compound	system	functional	remark	pre-reaction adsorption energy, negative when bound [eV]	energy of reaction, from isolated reactants to product [eV]
Si(111) surface with its remaining dangling bonds terminated by H	reaction GeH4(g) → GeH3* + H* (dissociative adsorption) at two neighbouring top atoms (bare Si and bare Si), surface supercell of 1.15 nm²	HSE06-D3(BJ)//r2SCAN+rVV10	not checked against measurements	-0.27	-2.77